DFT results

1. hexagonal CsNiF3 (space group P6_3/mmc): G₀W₀@HSE06 G0W0/HSE06 lowest spin-allowed direct bandgap 8.39 eV, CBM spin splitting ΔE_CBM (G₀W₀/HSE06) 0.14 eV, bandgap from single-shot GW on top of HSE06 8.25 eV, VBM exchange splitting ΔEex (G₀W₀/HSE06) 0.73 eV